Computed values

compound, symmetry, case, functional, result
IrCu2Al3, Cmmm, "+3.6% biaxial strain in the (001) plane, other dimensions held", r2SCAN meta-GGA, density of states within about 0.2 eV of the Fermi energy 0.277 states/eV per atom; strain energy 34.98 meV/atom; average in-plane stress (tensile positive) 10.85 GPa
Bi3SbS3Te3, -, "two-dimensional (2D) nanosheet, -2% in-plane biaxial strain", MACE-MPA-0 (machine-learned potential), strain energy 5.465 meV/atom; average in-plane stress (tensile positive) -1.474 N/m